{"compound": "Si–N bond-breaking reaction of Si(OH)F₂-NHSiH₃ (a cluster representing silicon nitride) with F⁻ and NH₄⁺ in water", "system": "3 more waters included explicitly, 1 mol dm⁻³ etchant with its components already associated, proceeds associatively", "method": "ωB97M-V/C-PCM//B3LYP-D4", "remark": "this method missed its lab check", "Gibbs free energy of association of the separated reactants into the reactant complex at 25 °C [kJ mol⁻¹]": 11.4, "ΔG‡(TS1) vs. separated reactants (Si–F formation, 25 °C) [kJ mol⁻¹]": 23.2, "Gibbs free energy of the first intermediate (adduct) relative to the separated reactants at 25 °C [kJ mol⁻¹]": -14.0, "relative Gibbs energy of TS2 (2 H transfers, 25 °C, separated reactants = 0) [kJ mol⁻¹]": 30.8, "Gibbs free energy of the second intermediate (adduct) relative to the separated reactants at 25 °C [kJ mol⁻¹]": 10.0, "Gibbs free energy of the third intermediate (adduct) relative to the separated reactants at 25 °C [kJ mol⁻¹]": 19.0}
{"compound": "Si nitride Si-N bond cleavage by HF₂⁻ (Si(NH₂)₃-NH₂ cluster, aqueous phase)", "system": "associative pathway, 2 additional explicit waters, etchant concentration 1 mol/L", "method": "r²SCAN-D4/SMD//B3LYP-D4", "remark": "this method missed its lab check", "Gibbs free energy of association of the separated reactants into the reactant complex at 25 °C [kJ mol⁻¹]": 16.9, "ΔG‡(TS1) vs. separated reactants (Si–F formation, 25 °C) [kJ mol⁻¹]": 39.0, "Gibbs free energy of the first intermediate (adduct) relative to the separated reactants at 25 °C [kJ mol⁻¹]": -24.6, "Gibbs free energy of the second intermediate (adduct) relative to the separated reactants at 25 °C [kJ mol⁻¹]": -23.7, "free energy of the second transition state (Si–N bond breaking) relative to the isolated reactants at 25 °C [kJ mol⁻¹]": 4.4, "free energy of the product complex with respect to the isolated reactants at 25 °C [kJ mol⁻¹]": -65.9}